Calculated properties

With ωB97X-D3(BJ), we obtain for gaseous SnF2(OH)⁻ (singlet, anion of: difluoro(hydroxo)tin) a Hirshfeld charge on the Sn atom of 0.19 e, a Hirshfeld charge on each F atom of -0.41 e and a Hirshfeld charge on the hydroxo ligand of -0.36 e. Calculations on the reaction ZrCp(NMe2)3 → C11H22N3Zr* + H* (by C-H scission; ZrCp(NMe2)3 = (cyclopentadienyl)tris(dimethylamido)zirconium) at a full inhibitor layer of aniline (bound by aniline → C6H6N* + ½ H2; 2.0 per nm²), less one molecule per cell, on clean W(110) (supercell area of 1.48 nm²) with r2SCAN+rVV10 yield a Bader charge of the reacting W atom at the transition state of 0.20 e, a Bader charge of the reacting C atom at the transition state of 0.14 e and a Bader charge of the reacting H atom at the transition state of -0.12 e. Calculations on the reaction Ru(hfac)2(CO)* → Ru(hfac)2* + CO* on Ru(0001) (hfac: hexafluoroacetylacetonate) with RPBE//rev-vdW-DF2 (remark: a much lower path may exist) yield an activation barrier from the adsorbed reactant of 0.08 eV. Calculations on an isolated pair of neutral K and La atoms (lowest electronic state found, classical scattering by the repulsive part of the potential, La striking K at rest, by laboratory energy) with scalar-relativistic r2SCAN (remark: not checked against measurements) yield a nuclear stopping cross section (at 455 eV) of 771 eV Å², a nuclear stopping cross section (at 1366 eV) of 1360 eV Å², a nuclear stopping cross section (at 4553 eV) of 2260 eV Å² and a nuclear stopping cross section (at 13658 eV) of 3380 eV Å². With r2SCAN-D4//ωB97X-D3(BJ), we obtain for the gas-phase electron-impact dissociative ionization RuO + e⁻ → Ru⁺ + O + 2e⁻ (remark: not checked against measurements; includes a large, rough spin-orbit shift; an atom's spin-orbit lowering may be too small) a thermochemical threshold energy at 0 K of 12.75 eV. Calculations on the bond scission of adsorbed Ta(CH3)3Cl that gives Ta(CH3)2Cl* and CH3* on the Al-terminated (110) surface of Al3Ta with harmonic transition-state theory on optB88-vdW//rev-vdW-DF2 (remark: the same calculation in rev-vdW-DF2 missed its lab check on barriers) yield a log10 of the forward rate constant in s⁻¹ (200 °C) of 7.9, a log10 of the forward rate constant in s⁻¹ (300 °C) of 8.9, a log10 of the forward rate constant in s⁻¹ (400 °C) of 9.7 and a log10 of the backward rate constant in s⁻¹ (300 °C, per site at unit coverages) of 8.5. Calculations on Co_5/O-TiN(111) (full O layer on the next N sites) (most stable cluster geometry obtained, surface reaction not included) with r2SCAN+rVV10 (remark: this method missed its lab check; an idealized termination) yield a binding energy per atom against isolated adatoms (positive if bound) of 0.19 eV, an energy to detach one atom as an isolated adatom of 0.42 eV and a binding energy per atom against free atoms (positive if bound) of 3.05 eV. Calculations on the aqueous cleavage of the Sn-O bond of Sn(OH)3-OZn(OH)(H2O)2 (a cluster model of an oxide of In, Ga, Zn or Sn, such as IGZO or ITO) by HF (microsolvated by 3 extra waters, 1 mol/L etchant, metal binds the entering ligand first) with ωB97M-V/SMD//B3LYP-D4 (remark: this method missed its lab check; the metal has fewer neighbors than in many solids, so may react far more easily than its film; the metal may hold too few waters; ωB97M-V's barriers on metals are below measured ones; forms with a further bridge, which can be much lower, were left out) yield a gas-phase electronic part of the Gibbs energy barrier at 25 °C of -21.2 kJ/mol, a continuum solvation part of the Gibbs energy barrier at 25 °C of 88.8 kJ/mol, a zero-point part of the Gibbs energy barrier at 25 °C of -2.5 kJ/mol, a thermal enthalpy part of the Gibbs energy barrier at 25 °C of 0.0 kJ/mol and an entropic (-TΔS) part of the Gibbs energy barrier at 25 °C of -2.5 kJ/mol.